Formula  Symmetry  Case  Functional  Result
CsSr2AsCl2  P-6m2  -  PBE  formation energy -1.70 eV per atom
MoVS4  P-6m2  ε_biax = +1% in the (0001) plane  PBE+D3(BJ)  volume 17.1 Å³ per atom
CuBr  -  sheet  r2SCAN  ionization potential 5.43 eV
Re2NiSn  Ama2  -  PBE  density of states at the Fermi level 0.709 states/eV per atom